Computed values

When monoclinic MoOCl2 (C2/m, monoclinic) is calculated with revPBE+D3, the spin moment of Mo is 0.00 μB.
We ran PBE+U on GaMo4S8 (F-43m) and found that its spin moment of Mo is 2.07 μB.
When delta-MoN (P63mc) is calculated with DFT-HSE06, the spin moment of Mo is 0.00 μB.
When monoclinic MoO2 (P21/c) is calculated with SCAN, the spin moment of Mo is 0.00 μB.
We ran r²SCAN+rVV10 on monoclinic Mo2S3 (P21/m, monoclinic) and found that its spin moment of Mo is 0.10 μB.
When orthorhombic MoI2 (Cmce, orthorhombic) is calculated with DFT-r2SCAN, the spin moment of Mo is 0.00 μB.
When monoclinic MoF5 (C2/m, monoclinic) is calculated with HSEsol (remark: it relaxed far from the starting structure), the spin moment of Mo is 0.47 μB.
When tetragonal Mo2N (I41/amd, tetragonal) is calculated with BEEF-vdW, the spin moment of Mo is 0.00 μB.
When Mo3Sb7 (Im-3m) is calculated with vdW-DF3-opt2, the spin moment of Mo is 0.00 μB.
When orthorhombic MoBr3 (Pmmn, orthorhombic) is calculated with PBE+U, the spin moment of Mo is 2.35 μB.
We ran revPBE+D3 on hexagonal Mo5Ge3 (P63/mcm, hexagonal) and found that its spin moment of Mo is 0.00 μB.
We ran vdW-DF-cx on potassium red bronze (KMo3O9) and found that its spin moment of Mo is 0.00 μB.